Within r²SCAN, a Zn atom (neighbours O at 1.96, 1.97, 2.02 and 2.09 Å; nearest metal Ga at 3.11 Å) in low-density a-InGaZnO4 model with ρ = 5.53 g·cm⁻³ (pristine structure from quench run 7) (remark: not checked against measurements; a learned potential made the glass) is found to have an initial-state Zn 1s binding-energy shift (relative to its element's mean in the defect-free film) of 0.08 eV.

A Zn atom (bonded to 5 O; to 4 O without the defect; 3.84 Å from the defect) at interstitial H (charge -1; as a hydroxyl; nearest metals Zn at 2.4 Å, Zn at 2.5 Å, Zn at 2.6 Å, Ga at 2.6 Å and Zn at 3.0 Å) in amorphous In-Ga-Zn oxide (In:Ga:Zn = 1:3:6) was studied in r²SCAN (remark: not checked against measurements; a learned potential made the glass; metals trap two of the electrons, and in HSE06 such forms are almost never as stable as charge +1; includes a lasting rearrangement of the glass; without the cell's charged background, about 0.2 eV higher per unit of positive charge; with the core hole its sign may differ), where its initial-state Zn 1s binding-energy shift (relative to its element's mean in the defect-free film) equals -0.12 eV and its initial-state Zn 1s binding-energy shift (relative to the same atom without the defect) equals -0.35 eV.